Relaxed structures from a DFT study of SiH2OC(CH3)(CHC(CH3)(O)) adsorbed on Ru(10-11)

They can include metastable forms and reference structures, such as a clean host or a free molecule. Learned potentials proposed many of the starting structures, and made any amorphous part.

A slab (C5H9O2Ru56Si), relaxed in rev-vdW-DF2 with the first 28 atoms held:
73
Lattice="9.7555 0 0 -4.8777 9.4871 0 0 0 25" pbc="T T F"
Ru 3.493 0 6
Ru 8.371 1.355 6
Ru 3.493 2.711 6
Ru -1.385 4.066 6
Ru 3.493 5.421 6
Ru -1.385 6.777 6
Ru 3.493 8.132 6
Ru 0.866 0 6.343
Ru 5.743 1.355 6.343
Ru 0.866 2.711 6.343
Ru 5.744 4.066 6.343
Ru 0.866 5.421 6.343
Ru 5.744 6.777 6.343
Ru 0.866 8.132 6.343
Ru 7.241 0 8.058
Ru 2.363 1.355 8.058
Ru 7.241 2.711 8.058
Ru 2.363 4.066 8.058
Ru -2.515 5.421 8.058
Ru 2.363 6.777 8.058
Ru -2.515 8.132 8.058
Ru 4.614 0 8.401
Ru -0.264 1.355 8.401
Ru 4.614 2.711 8.401
Ru -0.264 4.066 8.401
Ru 4.614 5.421 8.401
Ru -0.264 6.777 8.401
Ru 4.614 8.132 8.401
Ru 1.215 0.016 10.107
Ru 1.195 2.704 10.146
Ru 6.103 4.082 10.11
Ru 1.207 5.433 10.147
Ru 6.085 6.785 10.145
Ru 1.241 8.119 10.124
Ru 6.115 1.353 10.186
Ru 8.365 0.019 10.459
Ru 3.486 1.354 10.489
Ru 8.33 2.715 10.496
Ru 3.448 4.061 10.478
Ru -1.386 5.456 10.499
Ru 3.465 6.764 10.469
Ru -1.426 8.142 10.504
Ru 5.009 2.76 12.125
Ru 4.975 5.432 12.125
Ru 5.005 8.15 12.124
Ru 0.128 9.439 12.144
Ru 0.118 1.342 12.157
Ru 0.094 4.072 12.161
Ru 0.126 6.793 12.189
Ru 7.188 4.098 12.406
Ru 2.354 5.415 12.412
Ru -2.567 6.728 12.441
Ru 2.321 0.002 12.534
Ru 2.35 2.765 12.535
Ru 2.45 8.115 12.463
Ru 7.212 1.377 12.586
H 0.646 2.73 13.373
H -2.562 8.114 13.632
Si 3.928 1.384 13.756
O 0.213 8.127 13.914
C 1.522 8.138 14.359
C 2.198 9.427 14.517
C 6.436 1.246 14.648
H 1.539 6.05 14.908
O 5.054 1.276 15.005
H 3.188 9.351 14.976
H 6.776 3.293 15.234
H 8.252 2.278 15.254
C 1.856 7.025 15.321
C 7.172 2.289 15.459
H 2.933 6.992 15.534
H 1.309 7.181 16.269
H 7.009 2.096 16.535

A slab (C5H9O2Ru56Si), relaxed in rev-vdW-DF2 with the first 28 atoms held:
73
Lattice="9.7555 0 0 -4.8777 9.4871 0 0 0 25" pbc="T T F"
Ru 3.493 0 6
Ru 8.371 1.355 6
Ru 3.493 2.711 6
Ru -1.385 4.066 6
Ru 3.493 5.421 6
Ru -1.385 6.777 6
Ru 3.493 8.132 6
Ru 0.866 0 6.343
Ru 5.743 1.355 6.343
Ru 0.866 2.711 6.343
Ru 5.744 4.066 6.343
Ru 0.866 5.421 6.343
Ru 5.744 6.777 6.343
Ru 0.866 8.132 6.343
Ru 7.241 0 8.058
Ru 2.363 1.355 8.058
Ru 7.241 2.711 8.058
Ru 2.363 4.066 8.058
Ru -2.515 5.421 8.058
Ru 2.363 6.777 8.058
Ru -2.515 8.132 8.058
Ru 4.614 0 8.401
Ru -0.264 1.355 8.401
Ru 4.614 2.711 8.401
Ru -0.264 4.066 8.401
Ru 4.614 5.421 8.401
Ru -0.264 6.777 8.401
Ru 4.614 8.132 8.401
Ru 6.119 1.352 10.11
Ru 6.113 6.801 10.141
Ru 1.22 8.147 10.145
Ru 1.22 0.027 10.154
Ru 1.22 2.711 10.161
Ru 6.113 4.06 10.158
Ru 1.22 5.416 10.155
Ru 3.481 1.373 10.484
Ru 8.345 2.691 10.489
Ru 3.494 4.075 10.475
Ru -1.419 5.412 10.49
Ru 3.474 6.775 10.478
Ru -1.405 8.14 10.479
Ru 3.486 9.478 10.477
Ru 5.03 0.007 12.143
Ru 0.146 4.077 12.136
Ru 0.125 6.783 12.129
Ru 5.003 8.152 12.132
Ru 0.153 1.358 12.197
Ru 5.006 2.728 12.152
Ru 4.978 5.432 12.179
Ru 2.389 0.023 12.42
Ru 2.362 2.719 12.436
Ru 2.323 5.44 12.432
Ru -2.499 6.825 12.426
Ru 2.323 8.107 12.412
Ru 7.194 1.313 12.561
Ru 7.313 4.143 12.555
H 5.403 6.764 13.332
O 8.75 1.145 13.976
Si 4.638 4.056 14.092
C 7.819 1.983 14.517
C -1.639 3.419 14.462
H -0.567 3.666 14.567
C 7.188 4.471 14.752
H -1.014 5.96 15.024
H -2.682 6.632 14.964
H 3.499 3.953 15.073
O 5.906 4.182 15.218
C -2.062 5.779 15.303
H 6.85 0.326 15.49
C 7.082 1.381 15.687
H 6.16 1.933 15.898
H -2.144 5.762 16.405
H 7.729 1.438 16.582

A slab (C5H9O2Ru56Si), relaxed in rev-vdW-DF2 with the first 28 atoms held:
73
Lattice="9.7555 0 0 -4.8777 9.4871 0 0 0 25" pbc="T T F"
Ru 3.493 0 6
Ru 8.371 1.355 6
Ru 3.493 2.711 6
Ru -1.385 4.066 6
Ru 3.493 5.421 6
Ru -1.385 6.777 6
Ru 3.493 8.132 6
Ru 0.866 0 6.343
Ru 5.743 1.355 6.343
Ru 0.866 2.711 6.343
Ru 5.744 4.066 6.343
Ru 0.866 5.421 6.343
Ru 5.744 6.777 6.343
Ru 0.866 8.132 6.343
Ru 7.241 0 8.058
Ru 2.363 1.355 8.058
Ru 7.241 2.711 8.058
Ru 2.363 4.066 8.058
Ru -2.515 5.421 8.058
Ru 2.363 6.777 8.058
Ru -2.515 8.132 8.058
Ru 4.614 0 8.401
Ru -0.264 1.355 8.401
Ru 4.614 2.711 8.401
Ru -0.264 4.066 8.401
Ru 4.614 5.421 8.401
Ru -0.264 6.777 8.401
Ru 4.614 8.132 8.401
Ru 1.237 0.018 10.107
Ru 6.084 1.368 10.142
Ru 1.22 2.716 10.139
Ru 6.122 4.065 10.107
Ru 1.223 5.433 10.145
Ru 6.115 6.779 10.144
Ru 1.211 8.124 10.149
Ru 8.332 0.001 10.475
Ru 3.475 1.358 10.486
Ru 8.354 2.716 10.498
Ru 3.472 4.084 10.475
Ru -1.399 5.412 10.5
Ru 3.485 6.784 10.481
Ru -1.405 8.118 10.506
Ru 0.12 1.373 12.124
Ru 5.009 2.71 12.12
Ru 5.05 5.412 12.11
Ru 5.004 8.171 12.097
Ru 5.004 0.005 12.158
Ru 0.149 4.057 12.15
Ru 0.125 6.766 12.194
Ru 2.333 0.043 12.407
Ru 7.223 1.369 12.41
Ru 2.355 2.688 12.413
Ru 7.242 4.048 12.472
Ru 2.41 5.373 12.548
Ru 2.382 8.184 12.535
Ru -2.539 6.854 12.659
H 0.701 5.366 13.378
H 0.665 8.174 13.379
Si 4.026 6.771 13.772
O 7.237 4.042 14.579
C -2.173 6.412 14.726
C -3.33 7.289 14.703
H -2.219 9.146 14.925
H -4.01 9.336 14.93
O 5.155 6.746 15.061
H -1.263 6.907 15.098
C -3.177 8.691 15.245
C -2.314 5.053 15.28
H -3.174 8.661 16.352
C -2.238 4.891 16.766
H 7.496 3.831 17.046
H -1.329 5.372 17.156
H 6.656 5.413 17.216

A slab (C5H9O2Ru56Si), relaxed in rev-vdW-DF2 with the first 28 atoms held:
73
Lattice="9.7555 0 0 -4.8777 9.4871 0 0 0 25" pbc="T T F"
Ru 3.493 0 6
Ru 8.371 1.355 6
Ru 3.493 2.711 6
Ru -1.385 4.066 6
Ru 3.493 5.421 6
Ru -1.385 6.777 6
Ru 3.493 8.132 6
Ru 0.866 0 6.343
Ru 5.743 1.355 6.343
Ru 0.866 2.711 6.343
Ru 5.744 4.066 6.343
Ru 0.866 5.421 6.343
Ru 5.744 6.777 6.343
Ru 0.866 8.132 6.343
Ru 7.241 0 8.058
Ru 2.363 1.355 8.058
Ru 7.241 2.711 8.058
Ru 2.363 4.066 8.058
Ru -2.515 5.421 8.058
Ru 2.363 6.777 8.058
Ru -2.515 8.132 8.058
Ru 4.614 0 8.401
Ru -0.264 1.355 8.401
Ru 4.614 2.711 8.401
Ru -0.264 4.066 8.401
Ru 4.614 5.421 8.401
Ru -0.264 6.777 8.401
Ru 4.614 8.132 8.401
Ru 6.112 1.345 10.111
Ru 1.2 2.725 10.122
Ru 1.212 5.409 10.138
Ru 6.116 6.785 10.111
Ru 1.21 0.013 10.152
Ru 6.125 4.07 10.172
Ru 1.213 8.147 10.155
Ru 3.464 1.362 10.481
Ru 8.354 2.699 10.499
Ru 3.472 4.073 10.481
Ru -1.389 5.416 10.475
Ru 3.452 6.762 10.476
Ru -1.404 8.148 10.471
Ru 3.472 9.469 10.472
Ru 5.032 -0.001 12.13
Ru 0.127 1.323 12.13
Ru 5.048 2.686 12.101
Ru 5.026 5.455 12.144
Ru 0.102 6.798 12.147
Ru 4.984 8.131 12.116
Ru 0.1 4.019 12.204
Ru -2.556 6.802 12.402
Ru 2.344 8.159 12.424
Ru -2.519 9.422 12.44
Ru 2.374 2.656 12.51
Ru 2.35 5.473 12.514
Ru 7.251 1.363 12.586
Ru 7.193 4.153 12.663
H 0.724 5.548 13.375
H 2.743 1.305 13.576
Si 3.885 4.056 13.724
O -0.952 3.521 13.924
C 8.359 2.249 14.32
C 6.944 2.277 14.591
H 0.548 1.34 14.715
C 6.336 3.647 14.661
O 4.925 3.557 14.938
C -0.435 1.483 15.191
H 6.497 1.492 15.216
H 8.908 0.497 15.44
H -1.769 4.727 15.623
H 6.428 5.601 15.565
C 6.899 4.615 15.693
H -0.272 2.056 16.123
H 6.633 4.243 16.7

A slab (C5H9O2Ru56Si), relaxed in rev-vdW-DF2 with the first 28 atoms held:
73
Lattice="9.7555 0 0 -4.8777 9.4871 0 0 0 25" pbc="T T F"
Ru 3.493 0 6
Ru 8.371 1.355 6
Ru 3.493 2.711 6
Ru -1.385 4.066 6
Ru 3.493 5.421 6
Ru -1.385 6.777 6
Ru 3.493 8.132 6
Ru 0.866 0 6.343
Ru 5.743 1.355 6.343
Ru 0.866 2.711 6.343
Ru 5.744 4.066 6.343
Ru 0.866 5.421 6.343
Ru 5.744 6.777 6.343
Ru 0.866 8.132 6.343
Ru 7.241 0 8.058
Ru 2.363 1.355 8.058
Ru 7.241 2.711 8.058
Ru 2.363 4.066 8.058
Ru -2.515 5.421 8.058
Ru 2.363 6.777 8.058
Ru -2.515 8.132 8.058
Ru 4.614 0 8.401
Ru -0.264 1.355 8.401
Ru 4.614 2.711 8.401
Ru -0.264 4.066 8.401
Ru 4.614 5.421 8.401
Ru -0.264 6.777 8.401
Ru 4.614 8.132 8.401
Ru 1.237 0.018 10.107
Ru 6.084 1.367 10.142
Ru 1.22 2.716 10.139
Ru 6.122 4.065 10.107
Ru 1.223 5.433 10.145
Ru 6.115 6.779 10.145
Ru 1.21 8.124 10.149
Ru 8.332 0.001 10.475
Ru 3.475 1.358 10.486
Ru 8.354 2.716 10.498
Ru 3.472 4.084 10.475
Ru -1.399 5.412 10.5
Ru 3.485 6.783 10.481
Ru -1.405 8.118 10.506
Ru 0.12 1.373 12.124
Ru 5.009 2.71 12.12
Ru 5.05 5.413 12.111
Ru 5.005 8.171 12.096
Ru 5.003 0.005 12.158
Ru 0.149 4.056 12.15
Ru 0.125 6.766 12.194
Ru 2.333 0.043 12.407
Ru 7.223 1.368 12.41
Ru 2.355 2.688 12.413
Ru 7.244 4.048 12.471
Ru 2.409 5.373 12.548
Ru 2.381 8.184 12.534
Ru -2.541 6.853 12.661
H 0.701 5.367 13.378
H 0.664 8.173 13.379
Si 4.024 6.773 13.772
O 7.228 4.033 14.579
C -2.186 6.403 14.727
C -3.333 7.292 14.708
H -2.207 9.138 14.935
H -3.997 9.344 14.931
O 5.148 6.756 15.064
H -1.268 6.885 15.097
C -3.171 8.692 15.25
C -2.345 5.045 15.283
H -3.174 8.661 16.357
C -2.319 4.889 16.77
H 7.427 3.831 17.053
H -1.438 5.394 17.195
H 6.545 5.393 17.183

A slab (C5H9O2Ru56Si), relaxed in rev-vdW-DF2 with the first 28 atoms held:
73
Lattice="9.7555 0 0 -4.8777 9.4871 0 0 0 25" pbc="T T F"
Ru 3.493 0 6
Ru 8.371 1.355 6
Ru 3.493 2.711 6
Ru -1.385 4.066 6
Ru 3.493 5.421 6
Ru -1.385 6.777 6
Ru 3.493 8.132 6
Ru 0.866 0 6.343
Ru 5.743 1.355 6.343
Ru 0.866 2.711 6.343
Ru 5.744 4.066 6.343
Ru 0.866 5.421 6.343
Ru 5.744 6.777 6.343
Ru 0.866 8.132 6.343
Ru 7.241 0 8.058
Ru 2.363 1.355 8.058
Ru 7.241 2.711 8.058
Ru 2.363 4.066 8.058
Ru -2.515 5.421 8.058
Ru 2.363 6.777 8.058
Ru -2.515 8.132 8.058
Ru 4.614 0 8.401
Ru -0.264 1.355 8.401
Ru 4.614 2.711 8.401
Ru -0.264 4.066 8.401
Ru 4.614 5.421 8.401
Ru -0.264 6.777 8.401
Ru 4.614 8.132 8.401
Ru 1.211 0.008 10.133
Ru 1.229 5.418 10.148
Ru 6.089 6.788 10.123
Ru 6.117 1.37 10.155
Ru 1.218 2.712 10.154
Ru 6.087 4.066 10.158
Ru 1.227 8.141 10.157
Ru 3.482 1.362 10.483
Ru 8.353 2.712 10.499
Ru 3.491 4.076 10.489
Ru -1.386 5.432 10.489
Ru 3.481 6.78 10.481
Ru -1.395 8.157 10.473
Ru 3.477 9.486 10.501
Ru 5.008 2.725 12.15
Ru 4.962 8.146 12.135
Ru 5.001 0.035 12.157
Ru 0.174 1.34 12.152
Ru 0.14 4.039 12.155
Ru 5.004 5.447 12.18
Ru 0.151 6.792 12.151
Ru -2.462 6.816 12.348
Ru 7.269 1.382 12.44
Ru 2.358 2.71 12.429
Ru 2.361 5.36 12.411
Ru 7.289 4.049 12.532
Ru 2.36 8.089 12.485
Ru -2.54 9.433 12.572
O 0.774 7.662 14.004
Si 6.261 5.513 14.216
C 0.222 8.92 14.23
H 7.434 4.256 14.274
C -1.229 9.138 14.432
O -2.268 6.903 14.471
C -2.407 8.303 14.54
H 7.018 0.271 14.825
H 3.492 0.615 14.927
C 5.967 0.253 15.173
H 5.282 8.281 15.169
H 5.607 1.288 15.254
H 1.242 0.328 15.491
C -3.513 8.724 15.479
H 5.759 5.375 15.618
H 1.082 9.279 16.178
H -3.28 8.374 16.502
